According to r2SCAN+rVV10, layered hexagonal (held flat) AlN with As on 2.08% of the anion sites (stress-free, Al48N47As cell) (remark: not checked against measurements) has a total energy difference with respect to the wurtzite phase of 249.8 meV per formula unit.

At the r2SCAN+rVV10 level, zinc blende ZnO doped with Y on 4.17% of cation sites, charge-compensated by cation vacancies on 2.08% of cation sites (cell and ions relaxed to zero stress, single Zn45Y2O48 SQS cell) (remark: not checked against measurements) shows a total energy difference with respect to the wurtzite phase of 21.2 meV per formula unit.

At the HSE06 on r2SCAN+rVV10 geometries level, zinc blende Zn0.67Mg0.33O doped with Al on 12.5% of cation sites, charge-compensated by cation vacancies on 6.25% of cation sites (cell and ions relaxed to zero stress, single Zn23Mg16Al6O48 SQS cell) (remark: not checked against measurements) shows a total energy difference with respect to the wurtzite phase of 50.6 meV per formula unit.

At the HSE06 on r2SCAN+rVV10 geometries level, sodium and aluminum co-doped zinc blende ZnO, 4.17 at.% Na and 4.17 at.% Al on the cation sublattice (cell and ions relaxed to zero stress, single Zn44Na2Al2O48 SQS cell) (remark: not checked against measurements) shows a total energy difference with respect to the wurtzite phase of 32.9 meV per formula unit.

At the LDA level, layered hexagonal (held flat) AlN with In on 12.5% of the cation sites and La on 12.5% of the cation sites (stress-free, one quasi-random Al36In6La6N48 cell) (remark: not checked against measurements) shows a total energy difference with respect to the wurtzite phase of 272.5 meV per formula unit.

At the r2SCAN level, zinc blende Zn0.67Mg0.33O with Se on 2.08% of the anion sites (cell and ions relaxed to zero stress, single Zn32Mg16O47Se SQS cell) (remark: not checked against measurements) shows a total energy difference with respect to the wurtzite phase of 26.8 meV per formula unit.

According to HSE06 on r2SCAN+rVV10 geometries, calcium-doped Zn0.67Mg0.33O, hexagonal BN-like polymorph with planarity enforced, 4.17% cation-site doping (cell and ions relaxed to zero stress, single Zn30Mg16Ca2O48 SQS cell) (remark: not checked against measurements) has a total energy difference with respect to the wurtzite phase of 61.9 meV per formula unit.